Simulation summary

GeSi5C2 in #25 (+2.4% uniaxial deformation along [100]) was studied in HSE06 (remark: doubtful), where its calculated direct gap Eg,dir equals 0.284 eV.
Within PBEsol, AlGaB2P4 in #38 ((001) biaxial strain, ε = -3%) is found to have a calculated direct gap Eg,dir of 0.621 eV.
Within MS2, TlRbSb2S4 in #5 is found to have a calculated direct gap Eg,dir of 1.550 eV.
CsHSe in P21/m was studied in HSE06, where its calculated direct gap Eg,dir equals 3.706 eV.